Computed values

Within r²SCAN+rVV10 on rescaled PBEsol geometries, the [011] step on the (100) surface of Pt (Fm-3m) (unreconstructed, one layer high) (remark: not checked against measurements; not converged with the slab's thickness or the k-mesh; fitted to a few narrow terraces) is found to have a step interaction parameter A (E_int/L = A/w² for step length L and terrace width w) of 747 meV Å.

Within PBEsol, the close-packed A-type step (square microfacet) on the N-terminated (111) surface of NTi (Fm-3m) (unreconstructed, one layer high) (remark: not checked against measurements; the unreconstructed terrace may be unstable against steps; fitted to a few narrow terraces) is found to have a step interaction parameter A (E_int/L = A/w² for step length L and terrace width w) of 1941 meV Å.